Q: What does transition-state theory on HSE06-D3(BJ)//r2SCAN+rVV10 give for the reaction GeH4(g) + Cl* → H* + GeH3Cl(g) (exchange with a surface group; the two bonds swap partners) at a surface Si atom on Cl-terminated Si(001)-(2×1) under +3.0% in-plane strain (2.51 nm² cell) (remark: not checked against measurements)?
A: The log10(rate/s⁻¹) per free site from the gas at 1 Torr, 400 °C is -7.0, the log10(rate/s⁻¹) per free site from the gas at 1 Torr, 600 °C is -4.6, the log10(rate/s⁻¹) per free site from the gas at 1 Torr, 800 °C is -3.0 and the log10(rate/s⁻¹) per free site from the gas at 1 Torr, 1000 °C is -2.0.

Q: What does transition-state theory on HSE06-D3(BJ)//r2SCAN+rVV10 give for the etch step (*O)3Si(OH) + HF(g) → (*O)3SiF + H2O(g) (HF replacing OH) on amorphous SiO2 with 1.4 free OH per nm² (at the Si that starts bonded to O at 1.62, O at 1.63, O at 1.65 and O at 1.66 Å, whose 1.62 Å bond breaks, 1.45 nm² cell) (remark: r2SCAN+rVV10 missed its lab check on barriers; one patch of a glass that a learned potential made; one site of one small amorphous model; the surface is metastable, as it has a lower form)?
A: The log10(r/s⁻¹) for barrier crossing per vacant site from the gas at 1 Torr and 25 °C is -8.0, the log10(r/s⁻¹) for barrier crossing per vacant site from the gas at 1 Torr and 250 °C is -3.6, the log10(r/s⁻¹) for barrier crossing per vacant site from the gas at 1 Torr and 600 °C is -1.2, the common logarithm of the rate coefficient in s⁻¹ for crossing the barrier from the adsorbed state at 25 °C is -5.0, the common logarithm of the rate coefficient in s⁻¹ for crossing the barrier from the adsorbed state at 250 °C is 2.2 and the common logarithm of the rate coefficient in s⁻¹ for crossing the barrier from the adsorbed state at 600 °C is 5.9.